{"formula": "hydroxylated monoclinic ZrO2(001), with 7.5 bridging OH per nm²", "case": "C atom (in C9H21O3Ti; bonded to H, O and 2 C; one of 3 alike) of the adsorbed product of the step O-H* + Ti(OiPr)4 → O-Ti(OiPr)3* + iPrOH, coverage 0.93 per nm²", "xc": "PBEsol ΔSCF on r2SCAN+rVV10 geometries", "remark": "not checked against measurements; the product may have lower forms", "core-level C 1s binding-energy shift (relative to C bonded to H, O and 2 C in gaseous Ti(OiPr)4) [eV]": -0.44}
{"formula": "clean Al(111) surface", "case": "C atom (in C5H7CuO2; bonded to O and 2 C; one of 2 alike) of the adsorbed product of the step Cu(acac)2 → Cu(acac)* + acac*, adsorbed at an areal density of 0.91/nm²", "xc": "RPBE ΔSCF on r2SCAN+rVV10 geometries", "remark": "not checked against measurements; the product may have lower forms; a charge-transfer final state, so the main line may lie higher", "XPS chemical shift of C 1s vs. C bonded to 4 H in CH4(g) (adsorbate-free surface work function added) [eV]": -1.01}
{"formula": "β-Si3N4(0001) surface with 6.0 NH2 and 6.0 NH groups per nm²", "case": "C atom (in C9H24N3Zr; bonded to 3 H and N; one of 3 alike) of the adsorbed product of the step N-H* + Zr(NEtMe)4 → N-Zr(NEtMe)3* + HNEtMe, adsorbed at an areal density of 0.67/nm²", "xc": "r2SCAN ΔSCF on r2SCAN+rVV10 geometries", "remark": "not checked against measurements; the product may have lower forms", "C 1s CLS relative to gas-phase Zr(NEtMe)4 reference (C bonded to 3 H and N, mean over 4 atoms) [eV]": -1.59, "initial-state part of the C 1s shift (relative to C bonded to 3 H and N in gaseous Zr(NEtMe)4, a mean over 4 such atoms) [eV]": -0.81, "final-state (screening) part of the C 1s shift (relative to C bonded to 3 H and N in gaseous Zr(NEtMe)4, a mean over 4 such atoms) [eV]": -0.78}
{"formula": "bare RuAl(110)", "case": "C atom (in C12H13Ru; bonded to 2 C and Ru, and to Ru of the surface) of reacted (benzene)(1,3-cyclohexadiene)ruthenium (split into C12H13Ru (on Al and Ru) and H (on Ru)), coverage 1.00 per nm²", "xc": "PBEsol ΔSCF on r2SCAN+rVV10 geometries", "remark": "not checked against measurements; other products may be lower", "core-level C 1s binding-energy shift (relative to C bonded to H, 2 C and Ru in gaseous Ru(C6H6)(chd), C-C 1.42 to 1.43 Å, C-Ru 2.13 Å, after adding the adsorbate-free surface's work function) [eV]": -0.68}